crystal	space group	system	method	remark	result	observed
O6 S1 Se2 Yb6	P$\bar{3}$1m	-	EV93	-	directionally averaged hole effective mass (harmonic mean) 0.733 m_0; median energy of optical transitions 7.537 eV	-
Au1 Si1 Sr1	P3m1	neutral Au vacancy defect (Vac$_{\mathrm{Au}}$), 54 atoms/cell	WC	-	DOS near E$_F$ (about ±0.4 eV) 0.565 states/eV per atom	-
FeB4O7	Cmcm	Cu substituting for Fe, 1 in 4	r²SCAN+rVV10	doubtful: the run may have ended in a false, metastable or unconverged electronic or spin state	energy of substitution 0.76 eV	-
Ca1 P4 Sr2 (010) surface	Fdd2	slab thickness = 4.3 Å	LDA	-	theoretical E$_{gap}$ 1.31 eV	-
Sr1 Y3 Zn4	P4/mmm	neutral Sr vacancy defect (Vac$_{\mathrm{Sr}}$), 32-atom supercell, referenced to the pure elements	r²SCAN+rVV10	-	ΔE$_f$ 1.94 eV	-
Pt3Sn	P63/mmc	(0001) surface, 6.9 Å film	HSE12s	doubtful: it includes the strain energy of another functional's geometry	specific surface energy 1.32 J/m^2	-
Er1 Ge2 Ni2	I4/mmm	-	GGA-PBEsol	-	magnetic moment 0.52 μ_B/atom	-
α-osmium tetraphosphide (010) surface	P2$_1$/c	slab thickness = 4.7 Å	GGA-PBEsol	-	IP 5.31 eV	-
Cu2O3	Fdd2	(010) surface, 14.9 Å film	HSE	-	average nearest-neighbor distance 1.785 Å; vertical distance between the film's topmost and bottommost nuclei 13.47 Å; minimum atomic pair distance r$_{min}$ 1.740 Å	-
Hf1 Nb2 O9 Sr3	P4/mmm	-	r²SCAN	-	length of lattice vector a 4.060 Å; unit-cell edge length c 12.22 Å	-
Ag1 Cs1 F6 Zr1	P312	neutral O interstitial (O$_{\mathrm{i}}$), 27 atoms/cell	r²SCAN+rVV10	-	theoretical max. energy gap near E$_F$ 3.298 eV; theoretical HOMO-LUMO energy gap ΔE$_{HL}$ 0.232 eV	-
cerium disilicide (110) surface	I4$_1$/amd	slab thickness = 7.1 Å	BEEF-vdW	-	workfunction 3.95 eV	-
Zn3Ga2Ge3N8	Cmm2	In substituting for Ge (site 2 of 2), 1 in 6	HSE	-	energy of substitution 1.97 eV	-
Ba2 Ga1 In4 Zn3	C222	In-site Ag (Ag$_{\mathrm{In}}$) (site 2 of 3), 1/12 substitution	LDA	-	DOS near E$_F$ (about ±0.4 eV) 0.415 states/eV per atom	-
Se3 Si1 Y4 (100) surface	I4/mmm	slab thickness = 14.3 Å	r²SCAN	-	average nearest-neighbor distance 2.827 Å; vertical distance between the film's topmost and bottommost nuclei 11.92 Å; minimum atomic pair distance r$_{min}$ 2.722 Å	-
La3 Sb2 Sn1 (010) surface	Immm	slab thickness = 9.7 Å	r²SCAN+SOC	-	DOS near E$_F$ (about ±0.2 eV) 0.575 states/eV per atom	-
ordered Sn$_{0.5}$Ge$_{0.5}$Sb$_2$Te$_4$	Pm	-	SevenNet-l3i5+D3(BJ) (machine-learned potential)	-	mean atomic volume 30.9 Å³ per atom	-
Hf6CoPd2	Amm2	(010) surface, 20.6 Å film	GGA-PBEsol	-	workfunction 4.26 eV	-
Co1 Cu1 Ni1	P4mm	-	HSE	-	theoretical E$_{gap}$ 0.00 eV	-
Bi1 Sb1 Se6 Sn2	R3	-	HSE06+D3(BJ)	-	threshold energy for strong absorption (10 per micrometer) 1.602 eV; reflectance R at λ = 589 nm 38.13 %; n(589 nm) 4.080; k (589 nm) 0.755; n(193 nm) 1.268; k (193 nm) 1.831	-
ordered Mg$_{0.4}$Hg$_{0.2}$Zn$_{0.4}$Se	I$\bar{4}$m2	Se-site As (As$_{\mathrm{Se}}$) (next to 4 Mg), 1/25 substitution	r²SCAN+D4	-	net spin magnetic moment per cell 0.961 μ_B; maximum local spin moment 0.287 μ_B	-
Au2 Ga1 La1 Si1 (100) surface	P4/nmm	slab thickness = 4.3 Å	HISS	doubtful	workfunction 3.98 eV	-
cinnabar mercuric telluride	-	Hg-site Co (Co$_{\mathrm{Hg}}$), with 8.33% cobalt	PBEsol+SOC	doubtful: the moment doesn't fit the electron count, so bands are partly filled on this k-mesh	net spin magnetic moment per cell 2.623 μ_B; maximum local spin moment 1.736 μ_B; largest orbital moment magnitude on any atom 0.169 μ_B	-
Mo1 Ru2 (110) surface	C2/m	slab thickness = 7.8 Å	r²SCAN	-	workfunction 4.06 eV	-
MnS2	-	sheet	r²SCAN	-	IP 6.02 eV	-
Au2 Mn1 Sn6 (001) surface	Immm	slab thickness = 21.4 Å	HSE	doubtful: it includes the strain energy of another functional's geometry	specific surface energy 0.52 J/m^2	-
CsRbY2Se4	P-6m2	(11-20) surface, 10.4 Å film	N12-SX	-	IP 4.41 eV	-
Mn3 P1	I$\bar{4}$	-	GGA-PBEsol	-	length of lattice vector a 8.779 Å; unit-cell edge length c 4.367 Å; mass density 7.728 g/cm³; average nearest-neighbor distance 2.234 Å; minimum atomic pair distance r$_{min}$ 2.216 Å	a = 9.181, c = 4.568 Å (Fe3P type), density = 6.753 g/cm³ (X-ray)
C2 Hf2 N1 Zr1 (10$\bar{1}$0) surface	P$\bar{3}$m1	slab thickness = 8.4 Å	HSE	-	theoretical E$_{gap}$ 0.00 eV	-
ordered Sc$_{0.8}$Al$_{0.2}$N	I4/m	neutral N vacancy defect (Vac$_{\mathrm{N}}$) (next to 2 Al and 4 Sc), 30 atoms/cell	HSE	doubtful	net spin magnetic moment per cell 0.249 μ_B; maximum local spin moment 0.017 μ_B	-
Ag2 S1 Si1 Te2	Cmc2$_1$	-	HSE	-	mean atomic volume 27.1 Å³ per atom	-
SnReS4	Pmma	sheet, 2 layers	r²SCAN+rVV10	-	cleavage energy 0.90 J/m^2	-